Computed values

According to SevenNet-0 (machine-learned potential), rock-salt germanium(II) sulfide has a speed of sound (longitudinal, polycrystalline) of 4.595 km/s, a speed of sound (shear waves, polycrystal) of 2.495 km/s and a θD from the mean sound velocity of 304.2 K.

According to MACE-MPA-0 (machine-learned potential), cubic Li2LaAl in Fm-3m has a speed of sound (longitudinal, polycrystalline) of 5.145 km/s, a speed of sound (shear waves, polycrystal) of 3.028 km/s and a θD from the mean sound velocity of 362.0 K.

According to MACE-MPA-0 (machine-learned potential), cubic CoPtAl2 in Fm-3m has a speed of sound (longitudinal, polycrystalline) of 4.976 km/s, a speed of sound (shear waves, polycrystal) of 2.082 km/s and a θD from the mean sound velocity of 297.4 K.

At the MACE-MPA-0 (machine-learned potential) level, Cd2SnO4 in Fd-3m shows a speed of sound (longitudinal, polycrystalline) of 4.859 km/s, a speed of sound (shear waves, polycrystal) of 2.246 km/s and a θD from the mean sound velocity of 309.6 K.

According to PET-OMat-S (machine-learned potential), Fe in Fm-3m has a speed of sound (longitudinal, polycrystalline) of 5.190 km/s, a speed of sound (shear waves, polycrystal) of 3.336 km/s and a θD from the mean sound velocity of 500.8 K. Experimentally, Fe (Im-3m) has a longitudinal speed of sound of 5.85 km/s (polycrystal, 293 K) and a Debye temperature of 453 K (calorimetric, fit to whole heat capacity curve). Experimentally, Fe (α, Im-3m) has a transverse speed of sound of 3.24 km/s (298 K).

According to MACE-MPA-0 (machine-learned potential), cubic In4CN3 in Pm-3m has a speed of sound (longitudinal, polycrystalline) of 5.977 km/s, a speed of sound (shear waves, polycrystal) of 3.373 km/s and a θD from the mean sound velocity of 475.2 K.

At the DFT (LDA) level, rock-salt chromium(III) nitride (remark: not the ground state; doubtful) shows a speed of sound (longitudinal, polycrystalline) of 8.416 km/s, a speed of sound (shear waves, polycrystal) of 4.140 km/s and a θD from the mean sound velocity of 690.9 K.

At the DFT (LDA) level, beta-mercury(II) sulfide in F-43m shows a speed of sound (longitudinal, polycrystalline) of 3.325 km/s, a speed of sound (shear waves, polycrystal) of 1.428 km/s and a θD from the mean sound velocity of 164.7 K. Experiment gives HgS (cinnabar, P3121) a longitudinal speed of sound of 2.4 km/s and a transverse speed of sound of 1.27 km/s. Experiment gives HgS (phase not stated) a Debye temperature of 152 K (calorimetric, extrapolated to 0 K).

According to PET-OMat-S (machine-learned potential), cubic Li3In in Fm-3m (in the unit cell of Li3Hg) has a speed of sound (longitudinal, polycrystalline) of 3.940 km/s, a speed of sound (shear waves, polycrystal) of 2.198 km/s and a θD from the mean sound velocity of 281.3 K.

At the SevenNet-0 (machine-learned potential) level, cubic Au3Ni in Pm-3m (in the unit cell of Pt3Ni) shows a speed of sound (longitudinal, polycrystalline) of 4.166 km/s, a speed of sound (shear waves, polycrystal) of 1.505 km/s and a θD from the mean sound velocity of 208.4 K.

At the DFT (r2SCAN) level, zinc-blende SiGe shows a speed of sound (longitudinal, polycrystalline) of 6.552 km/s, a speed of sound (shear waves, polycrystal) of 4.021 km/s and a θD from the mean sound velocity of 476.5 K.

According to MACE-MPA-0 (machine-learned potential), cubic LiYCu4 in F-43m has a speed of sound (longitudinal, polycrystalline) of 4.290 km/s, a speed of sound (shear waves, polycrystal) of 2.231 km/s and a θD from the mean sound velocity of 297.6 K.

According to PET-MAD-S 1.6 (machine-learned potential), fcc palladium has a speed of sound (longitudinal, polycrystalline) of 4.368 km/s, a speed of sound (shear waves, polycrystal) of 1.813 km/s and a θD from the mean sound velocity of 248.2 K. When it is measured, the longitudinal speed of sound is 4540 m/s (fcc, 293 K), the transverse speed of sound is 1900 m/s (fcc) and the Debye temperature is 275 K (fcc, calorimetric, approximate).

At the DFT (r2SCAN) level, cubic ZrPdSn in F-43m (remark: doubtful: the cell isn't fully relaxed) shows a speed of sound (longitudinal, polycrystalline) of 5.090 km/s, a speed of sound (shear waves, polycrystal) of 2.744 km/s and a θD from the mean sound velocity of 328.4 K.

According to CHGNet 0.3.0 (machine-learned potential), cubic strontium zirconium trioxide in Pm-3m has a speed of sound (longitudinal, polycrystalline) of 6.756 km/s, a speed of sound (shear waves, polycrystal) of 3.505 km/s and a θD from the mean sound velocity of 475.8 K.

At the SevenNet-l3i5 (machine-learned potential) level, cubic BaAl2 in Fd-3m (in the unit cell of CaAl2) shows a speed of sound (longitudinal, polycrystalline) of 5.351 km/s, a speed of sound (shear waves, polycrystal) of 2.293 km/s and a θD from the mean sound velocity of 277.5 K.